Simulation summary

[transition-state theory on rev-vdW-DF2//r2SCAN+rVV10] β-Si3N4(0001) with 6.0 NH2 and 6.0 NH per nm², etch step (*N)2(*NH)Si(NH2) + HF(g) + H2O(g) → (*N)(*NH)SiF(NH2) + *NH + H2O(g) (HF breaking the Si-N back bond (to *N), with H2O as the proton's relay), 1.50 nm² cell (remark: r2SCAN+rVV10 missed its lab check on barriers): log10(k/s⁻¹) from the adsorbed state at 25 °C = -27.2, log10(k/s⁻¹) from the adsorbed state at 250 °C = -10.1, log10(k/s⁻¹) from the adsorbed state at 600 °C = -0.9
[transition-state theory on r2SCAN+rVV10] α-cristobalite SiO2(101) with 4.9 single silanols per nm², reaction Ge-O-H* + Sn(NMe2)4 → Ge-O-Sn(NMe2)3* + HNMe2 (next cycle's ligand exchange; following O-H* + GeCl4 → O-GeCl3* + HCl and then O-GeCl3* + H2O → O-GeCl2(OH)* + HCl and then O-GeCl2(OH)* + H2O → O-GeCl(OH)2* + HCl and then O-GeCl(OH)2* + H2O → O-Ge(OH)3* + HCl; the grafted Ge is bonded to one O of the surface), 1.63 nm² cell (remark: this method missed its lab check on barriers; a lower path may exist): log10(k/s⁻¹) from the adsorbed state at 100 °C = 8.4, log10(k/s⁻¹) from the adsorbed state at 200 °C = 9.3, log10(k/s⁻¹) from the adsorbed state at 300 °C = 9.9, log10(k/s⁻¹) from the adsorbed state at 400 °C = 10.3
[transition-state theory on RPBE//r2SCAN+rVV10] Si(100)-(2×1) fully terminated by H–Si–Si–OH dimers, all oriented the same way along the row, reaction O-H* + O-SiH2(NEt2)* → (O)2SiH2* + HNEt2 (later ligand exchange; following O-H* + SiH2(NEt2)2 → O-SiH2(NEt2)* + HNEt2; the grafted Si is bonded to one O of the surface), slab area 1.18 nm² per cell (remark: r2SCAN+rVV10 missed its lab check on barriers; may be largely strain): log10 of the first-order rate constant for barrier crossing in 1/s at 100 °C = 0.5, log10 of the first-order rate constant for barrier crossing in 1/s at 200 °C = 3.1, log10 of the first-order rate constant for barrier crossing in 1/s at 300 °C = 4.7, log10 of the first-order rate constant for barrier crossing in 1/s at 400 °C = 5.8
[transition-state theory on RPBE//r2SCAN+rVV10] otherwise H-terminated Ge(001)-(2×1), reaction BCl2* + H* → BCl* + HCl(g) (elimination from an adsorbed fragment; the group's Cl leaves with the other site's H, and its B atom bonds to that site) at the two atoms of one dimer (Ge-BCl2 and Ge-H), periodic surface cell, 2.56 nm² (remark: not checked against measurements): log k (base 10, s⁻¹), 300 °C = -6.5, log k (base 10, s⁻¹), 400 °C = -3.5, log k (base 10, s⁻¹), 500 °C = -1.3